When cubic BN (F-43m) doped with C on 6.25% of the N sites (5.3×10²¹ cm⁻³) (neutral dopants in a periodic supercell, undoped r2SCAN lattice parameters, without SOC) is calculated with HSE06 on r2SCAN geometries (remark: not checked against measurements), the ΔE of the lowest split CBM level (doped minus undoped) is 0.152 eV, the CB-edge spectral weight in the lowest split level is 67 %, the energy shift on doping of the second-lowest component of the split conduction band minimum is 0.390 eV and the spectral weight of the first excited sublevel of the split conduction band minimum (CBM) is 33 %.
We ran TASK on r2SCAN geometries on cubic SrTiO3 (Pm-3m) doped with Hf on 12.5% of the Ti sites (2.1×10²¹ cm⁻³) (neutral dopants in a periodic supercell, undoped r2SCAN lattice parameters, without SOC) (remark: not checked against measurements; forms that distort the whole host were lower) and found that its ΔE of the lowest split CBM level (doped minus undoped) is 0.060 eV, its CB-edge spectral weight in the lowest split level is 68 %, its energy shift on doping of the second-lowest component of the split conduction band minimum is 0.457 eV and its spectral weight of the first excited sublevel of the split conduction band minimum (CBM) is 28 %.
When Mn-substituted 2H-WS2 (P63/mmc, 4.17% of W replaced, N_Mn = 7.7×10²⁰ cm⁻³) (layered bulk, q = 0 dopants in a periodic supercell, cell fixed at the host r2SCAN+rVV10 lattice, dopant site mm2, spin-orbit coupling not included) is calculated with LAK on r2SCAN+rVV10 geometries (remark: not checked against measurements; another form is close in energy, and other methods may prefer it), the energy change from undoped to doped crystal for the lowest majority-spin sublevel of the conduction band minimum is 0.034 eV, the spectral weight of the lowest majority-spin level of the split conduction band minimum is 64 %, the ΔE on doping (2nd-lowest sublevel of the split CB edge, majority spin) is 0.215 eV and the share of spectral weight in the second-lowest sublevel of the split CBM, majority spin is 21 %.
We ran TASK on r2SCAN geometries on Si (Fd-3m) with N on 0.463% of the Si sites (2.3×10²⁰ cm⁻³) (periodic array of neutral dopants, at the undoped r2SCAN lattice, site symmetry 3m, no spin-orbit coupling) (remark: not checked against measurements; another form is close in energy, and other methods may prefer it) and found that its doping-induced shift ΔE of the lowest sublevel of the split CB edge for minority-spin electrons is -0.084 eV, its spectral weight of the lowest minority-spin CBM-derived level is 32 %, its shift of the second-lowest minority-spin CBM-derived level upon doping is 0.014 eV, its minority-spin spectral weight of the second-lowest level of the split conduction band edge is 48 %, its energy shift with doping of the third-lowest level split from the conduction band edge (minority spin) is 0.181 eV and its minority-spin spectral weight of the third-lowest level of the split bottom of the conduction band is 17 %.
We ran TASK on r2SCAN geometries on 4H-SiC (P63mc) doped with titanium to 3.0×10²¹ cm⁻³ (6.25% of the silicon sites) (uncharged dopants in a regular array, each on a quasi-cubic site next to 4 carbon atoms, r2SCAN lattice as before doping, 3m symmetry at the dopant, SOC ignored) (remark: not checked against measurements; another form is close in energy, and other methods may prefer it) and found that its ΔE of the lowest split CBM level (doped minus undoped) is -0.134 eV, its CB-edge spectral weight in the lowest split level is 50 %, its energy shift on doping of the second-lowest component of the split conduction band minimum is -0.052 eV, its spectral weight of the first excited sublevel of the split conduction band minimum (CBM) is 23 %, its change in energy on doping of the third-lowest component of the split conduction band edge is 0.256 eV and its spectral weight of the third-lowest split conduction-band-edge level is 11 %.
When GaAlAs2 (P-4m2) with Zn on 12.5% of the Ga sites (1.4×10²¹ cm⁻³) (ordered alloy, periodic array of neutral dopants, at the undoped r2SCAN lattice, no spin-orbit coupling) is calculated with LAK on r2SCAN geometries (remark: not checked against measurements), the ΔE of the lowest split CBM level (doped minus undoped) is 0.069 eV, the CB-edge spectral weight in the lowest split level is 50 %, the energy shift on doping of the second-lowest component of the split conduction band minimum is 0.286 eV and the spectral weight of the first excited sublevel of the split conduction band minimum (CBM) is 45 %.
When the 4H polytype of SiC (P6₃mc) in which aluminum occupies 0.781% of the carbon sites (3.8×10²⁰ dopants per cm³) (uncharged dopants in a regular array, each on a quasi-cubic site next to 4 silicon atoms, r2SCAN lattice as before doping, 3m symmetry at the dopant, SOC ignored) is calculated with r²SCAN (remark: not checked against measurements; another form is close in energy, and other methods may prefer it), the doping-induced shift ΔE of the lowest sublevel of the split CB edge for minority-spin electrons is -0.001 eV, the spectral weight of the lowest minority-spin CBM-derived level is 63 %, the shift of the second-lowest minority-spin CBM-derived level upon doping is 0.041 eV and the minority-spin spectral weight of the second-lowest level of the split conduction band edge is 28 %.
We ran TASK on r2SCAN geometries on Ge (Fd-3m) with Cd on 3.12% of the Ge sites (1.4×10²¹ cm⁻³) (periodic array of neutral dopants, at the undoped r2SCAN lattice, no spin-orbit coupling, conduction band edge taken at L) (remark: not checked against measurements) and found that its ΔE of the lowest split CBM level (doped minus undoped) is 0.084 eV, its CB-edge spectral weight in the lowest split level is 70 %, its energy shift on doping of the second-lowest component of the split conduction band minimum is 0.506 eV and its spectral weight of the first excited sublevel of the split conduction band minimum (CBM) is 15 %.